Simulation summary

GeTeSe [Pmmn]
functional: r2SCAN+rVV10
computed band gap: 0.0 eV

NbGe2 [Fddd], NM calculation
functional: r2SCAN
computed band gap: 0.0 eV
observed: NbGe2 (phase not stated): band gap 0 eV (metallic, no gap)

Ba2SnTe3 [P-3m1]
functional: r2SCAN
computed band gap: 1.7 eV

SrCrSi [P4/nmm]
functional: r2SCAN
computed band gap: 0.0 eV